Simulation summary

crystal	symmetry	case	method	result
Ti$_{7}$In$_{4}$	R$\bar{3}$m, #166	uniaxial [0001] strain of +1%	DFT-r2SCAN	calculated bandgap energy 0.00 eV
TiCoCu	I4mm	+0.8% biaxial strain in the (001) plane	DFT-PBEsol	lattice constant a 3.057 Å; c-axis length 7.955 Å; crystal density 7.609 g/cm³; nearest-neighbor distance averaged over all atoms 2.499 Å; shortest Ti nearest-neighbour distance 2.472 Å; longest Ti bond length in the first coordination shell 3.057 Å
NpS$_{2}$	P4/nmm, #129	-	DFT-r2SCAN	ΔH$_{f}$ -1.78 eV atom⁻¹
ZrPtS$_{4}$	P2/c, #13	-	r2SCAN+D3(BJ)	ΔE relative to the P2/m configuration -12.61 meV per atom